Within r²SCAN, AlAu6CuSr2 in #12 is found to have a plasma frequency ω_p of 4.13 eV, an rms electron group velocity at E_F of 6.57 ×10⁵ m/s, a ρ_0λ product of 20.0 ×10⁻¹⁶ Ω m², a minimum plasma frequency of 3.42 eV, an ω_p,max of 4.49 eV and a ρλ product along the best axis of 17.4 ×10⁻¹⁶ Ω m².
Hf2In3Sc in #123 was studied in r²SCAN, where its plasma frequency ω_p equals 4.31 eV, its rms electron group velocity at E_F equals 5.41 ×10⁵ m/s, its ρ_0λ product equals 15.3 ×10⁻¹⁶ Ω m², its minimum plasma frequency equals 2.60 eV, its ω_p,max equals 4.95 eV and its ρλ product along the best axis equals 11.6 ×10⁻¹⁶ Ω m².
Mg8Ag in I4/mmm was studied in r²SCAN, where its plasma frequency ω_p equals 7.22 eV, its rms electron group velocity at E_F equals 10.8 ×10⁵ m/s, its ρ_0λ product equals 10.7 ×10⁻¹⁶ Ω m², its minimum plasma frequency equals 6.96 eV, its ω_p,max equals 7.72 eV and its ρλ product along the best axis equals 9.52 ×10⁻¹⁶ Ω m².
Ca3Ir2Ga4 in C2/m was studied in r²SCAN, where its plasma frequency ω_p equals 3.28 eV, its rms electron group velocity at E_F equals 4.69 ×10⁵ m/s, its ρ_0λ product equals 23.3 ×10⁻¹⁶ Ω m², its minimum plasma frequency equals 1.91 eV, its ω_p,max equals 4.30 eV and its ρλ product along the best axis equals 14.4 ×10⁻¹⁶ Ω m².
B2Fe5Ta2V in #127 was studied in r²SCAN, where its plasma frequency ω_p equals 2.56 eV, its rms electron group velocity at E_F equals 2.89 ×10⁵ m/s, its ρ_0λ product equals 24.3 ×10⁻¹⁶ Ω m², its minimum plasma frequency equals 1.15 eV, its ω_p,max equals 4.13 eV and its ρλ product along the best axis equals 9.99 ×10⁻¹⁶ Ω m².
As2Ba2Ga2P in #12 was studied in r2SCAN+rVV10, where its plasma frequency ω_p equals 3.03 eV, its rms electron group velocity at E_F equals 7.98 ×10⁵ m/s, its ρ_0λ product equals 46.5 ×10⁻¹⁶ Ω m², its minimum plasma frequency equals 0.80 eV, its ω_p,max equals 5.02 eV and its ρλ product along the best axis equals 17.9 ×10⁻¹⁶ Ω m².
Within r2SCAN+rVV10, PbEuBr4 in R-3m is found to have a plasma frequency ω_p of 0.29 eV, an rms electron group velocity at E_F of 1.28 ×10⁵ m/s, a minimum plasma frequency of 0.06 eV, an ω_p,max of 0.36 eV, a ρλ product along the best axis of 750 ×10⁻¹⁶ Ω m² and a current spin polarisation P of -5 %.
Ag4Cl6FMn in #216 was studied in r2SCAN+U+rVV10, where its plasma frequency ω_p equals 0.66 eV, its rms electron group velocity at E_F equals 1.06 ×10⁵ m/s, its ρ_0λ product equals 142 ×10⁻¹⁶ Ω m² and its current spin polarisation P equals 100 %.
B3Ir3Ni in #148 was studied in r²SCAN, where its plasma frequency ω_p equals 2.17 eV, its rms electron group velocity at E_F equals 2.18 ×10⁵ m/s, its ρ_0λ product equals 27.6 ×10⁻¹⁶ Ω m², its minimum plasma frequency equals 2.10 eV, its ω_p,max equals 2.20 eV and its ρλ product along the best axis equals 26.8 ×10⁻¹⁶ Ω m².
Within r2SCAN+rVV10, La4Se5Y in #87 is found to have a plasma frequency ω_p of 4.75 eV, an rms electron group velocity at E_F of 6.15 ×10⁵ m/s, a ρ_0λ product of 14.6 ×10⁻¹⁶ Ω m², a minimum plasma frequency of 4.62 eV, an ω_p,max of 5.01 eV and a ρλ product along the best axis of 13.3 ×10⁻¹⁶ Ω m².
MnNi6W in #123 was studied in r²SCAN, where its plasma frequency ω_p equals 2.11 eV, its rms electron group velocity at E_F equals 2.51 ×10⁵ m/s, its ρ_0λ product equals 37.8 ×10⁻¹⁶ Ω m², its minimum plasma frequency equals 1.59 eV, its ω_p,max equals 2.32 eV and its ρλ product along the best axis equals 29.6 ×10⁻¹⁶ Ω m².
Within r²SCAN, CuPu3S6 in #36 is found to have a plasma frequency ω_p of 0.34 eV, an rms electron group velocity at E_F of 0.38 ×10⁵ m/s, a ρ_0λ product of 177 ×10⁻¹⁶ Ω m², a minimum plasma frequency of 0.22 eV, an ω_p,max of 0.43 eV and a ρλ product along the best axis of 125 ×10⁻¹⁶ Ω m².